DFT results

crystal; case; theory; remark; result
SiH₃CH₃ adsorbed on the Co/Si-terminated (100) surface of CoSi precovered with 1.3 iPr-amd per nm²; 1.56 nm² cell, iPr-amd: N,N'-diisopropylacetamidinate; rev-vdW-DF2; "this method missed its lab check on clean surfaces; it may split as it lands"; adsorption energy E_ads (negative = bound) -1.13 eV
Ru(C6H6)(chd) adsorbed on Al-terminated RuAl(100) precovered with 14.9 Al per nm²; 1.61 nm² cell, chd: 1,3-cyclohexadiene; rev-vdW-DF2; "this method missed its lab check on clean surfaces; the layer is metastable"; "adsorption energy E_ads (negative = bound) -0.83 eV; ΔE_ads relative to the clean surface (positive = weaker adsorption) -0.19 eV"